Within PET-OMat-S (machine-learned potential), Al5CoY (P4/mmm) is found to have a Hill shear modulus of 72.21 GPa, a polycrystalline Young's modulus (Hill) of 171.5 GPa, an elastic constant C11 of 189.7 GPa, an elastic constant C12 of 29.61 GPa, an elastic constant C13 of 43.51 GPa and an elastic constant C33 of 213.0 GPa. CaYAuAg (F-43m) was studied in PET-OMat-S (machine-learned potential), where its Hill shear modulus equals 22.62 GPa, its polycrystalline Young's modulus (Hill) equals 60.02 GPa, its elastic constant C11 equals 78.88 GPa, its elastic constant C12 equals 47.20 GPa, its elastic constant C44 equals 28.72 GPa and its ν_VRH equals 0.327.